DFT results

We ran r²SCAN+rVV10 shifted to the HSE06 gap on Cs<sub>2</sub>NpSe<sub>2</sub>Br<sub>2</sub> (space group I4/mmm, tetragonal) and found that its long-wavelength refractive index is 2.19, its electronic contribution to the dielectric constant is 4.80, its 589 nm refractive index is 2.13, its birefringence in the long-wavelength limit is 0.415, its birefringence value (Δn) at λ = 589 nm is 0.355 and its E<sub>onset</sub> (direct absorption, α = 1/μm) is 1.24 eV.
We ran r2SCAN on ScHf6N (space group C2/c) and found that its average QTAIM atomic volume of Sc is 12.8 Å^3, its average QTAIM atomic volume of Hf is 22.8 Å^3 and its average QTAIM atomic volume of N is 11.6 Å^3.
We ran r²SCAN shifted to the HSE06 gap on K<sub>2</sub>Na<sub>2</sub>Nd<sub>4</sub>Nb<sub>2</sub>O<sub>13</sub> (space group C2/c, monoclinic) and found that its long-wavelength refractive index is 1.89, its electronic contribution to the dielectric constant is 3.57, its 589 nm refractive index is 1.92, its birefringence in the long-wavelength limit is 0.012, its birefringence value (Δn) at λ = 589 nm is 0.014 and its Abbe number (ν<sub>d</sub>) is 38.
We ran r²SCAN+U on MgSc2VO6 (space group P1) and found that its electric field gradient V<sub>zz</sub> at Mg is 0.91 ×10²¹ V/m², its η of the EFG at Mg is 0.31, its size of the Mg NMR quadrupolar coupling C<sub>Q</sub> is 4.36 MHz, its position of the highest-frequency peak in the magnesium NQR spectrum is 1.28 MHz, its electric field gradient V<sub>zz</sub> at V is 6.29 ×10²¹ V/m² and its η of the EFG at V is 0.12.
We ran r2SCAN on V<sub>3</sub>MoCr<sub>2</sub> (space group P4/mmm, tetragonal) and found that its average interband dielectric loss factor ε″ over the 800–2500 nm band is 37.
When CaVMoO<sub>6</sub> (space group Cc, monoclinic) is calculated with r²SCAN+U, the saturation magnetisation μ_0M_s is 0.10 T.
When Gd<sub>5</sub>Pt<sub>2</sub>In<sub>4</sub> (space group Pbam, orthorhombic) is calculated with r2SCAN, the shear modulus μ is 36.1 GPa, the Young modulus is 92.9 GPa, the Poisson ratio is 0.29, the crystal density is 9.93 g/cm³, the B is 73.1 GPa and the universal anisotropy index (5G_V/G<sub>R</sub> + K<sub>V</sub>/K<sub>R</sub> − 6) is 0.36.
When Cu(CO)(HSO₄) (space group P2₁/c) is calculated with HSE06, the calculated band-gap energy is 5.1 eV.